{"formula": "a-SiO2 slab with 4.1 surface OH per nm²", "case": "(cyclopentadienyl)indium adsorbed on a full inhibitor layer of (dimethylamino)trimethylsilane (bound by SiMe3(NMe2) + H* → SiC3H9* + C2H7N; 2.8 per nm²), 1.45 nm² cell", "xc": "transition-state theory on ωB97M-V//r²SCAN+rVV10", "remark": "not checked against measurements; one patch of a glass that a learned potential made; the slab has a lower form; with estimated vibrations", "Arrhenius activation energy of molecular desorption (250 °C) [eV]": 0.41, "log10 of the rate constant of molecular desorption in s⁻¹ (150 °C)": 11.2, "log10 of the rate constant of molecular desorption in s⁻¹ (250 °C)": 12.2, "log10 of the rate constant of molecular desorption in s⁻¹ (350 °C)": 12.8}